First-principles data

1. Pca2_1 Hf0.5Zr0.5O2 (111) slab in vacuum (5 cation layers), spontaneous polarization along c, Hf and Zr on alternating atomic planes, 2:1 F-for-O exchange, 2 O replaced per 45 Å² of each surface: r²SCAN+rVV10 (remark: not checked against measurements; includes the effect of the field from its faces' net charge) excess stress per surface in the direction of the 7.14 Å cell edge (positive values tensile) 1.10 N/m, excess in-plane normal force per unit width per face perpendicular to the 7.14 Å cell edge (positive in tension) 1.68 N/m, excess shear stress abs(σ12) per slab surface (axis 1 along the 7.14 Å lattice vector) 0.72 N/m